formula & case & functional & remark & result \\
\hline
isolated neutral Sr–Y diatomic system & lowest electronic state found, relative to the separate atoms & scalar-relativistic r2SCAN & not checked against measurements & two-body interaction energy at 2.2 Å separation 2.506 eV; two-body interaction energy at 2.4 Å separation 1.146 eV; two-body interaction energy at 2.6 Å separation 0.455 eV; two-body interaction energy at 2.8 Å separation -0.082 eV; two-body interaction energy at 3 Å separation -0.399 eV \\
isolated neutral V–Xe diatomic system & lowest electronic state found, relative to the separate atoms & scalar-relativistic LDA & not checked against measurements & two-body interaction energy at 0.3 Å separation 7877.3 eV; two-body interaction energy at 0.35 Å separation 5324.0 eV; two-body interaction energy at 0.4 Å separation 3749.1 eV; two-body interaction energy at 0.45 Å separation 2722.1 eV; two-body interaction energy at 0.5 Å separation 1992.7 eV; two-body interaction energy at 0.6 Å separation 1087.4 eV \\